ottemannite Sn2S3 [Pnma] (at 300 K) was studied in r²SCAN+rVV10, where its 50% thermal conductivity accumulation frequency equals 43 cm-1 and its 90% thermal conductivity accumulation frequency equals 116 cm-1.
Within r²SCAN with spin–orbit coupling, GeSbTe3 [R-3, rhombohedral] (remark: The undoped crystal's own electrons and holes change the coefficient by 10 μV/K or more up to 10¹⁸ per cm³ at 300 K, up to 10¹⁹ at 600 K and up to 10²⁰ at 900 K, and the second set's often at heavier doping and lower temperature too. Those values, of which some even have their sign reversed, hang on the gap, and on giving electrons and holes the same relaxation time. r2SCAN usually makes a gap too narrow. HSE06 gives these bands a gap of 0.34 eV) is found to have an undoped electrical conductivity over relaxation time at 300 K of 0.017 ×10¹⁸ per Ω m s, an undoped electrical conductivity over relaxation time at 600 K of 0.41 ×10¹⁸ per Ω m s and an undoped electrical conductivity over relaxation time at 900 K of 1.5 ×10¹⁸ per Ω m s.